When a neutral Ta interstitial in Cs2TaBr6 (Fm-3m) (36-atom cell, from the pure elements) is calculated with r2SCAN, the formation energy is 2.74 eV. When substitutional Sb on the Te site (site 3 of 3) in Cu2SiTe3 (Cc) (on 1 of 18 sublattice sites) is calculated with HSE06, the calculated largest Eg near the Fermi energy is 0.768 eV and the calculated energy gap between occupied and unoccupied states is 0.000 eV. When NaLiZnSe2 (C2/m) is calculated with r2SCAN+rVV10+SOC (remark: doubtful: it includes the strain energy of another functional's geometry), the ΔHf is -1.12 eV/atom. When a (1 1 0) slab of ordered MgS0.5Te0.5 (I-42d) (t_film = 8.6 Å) is calculated with TPSS (remark: doubtful: it includes the strain energy of another functional's geometry), the γ_surf is 0.42 J/m2.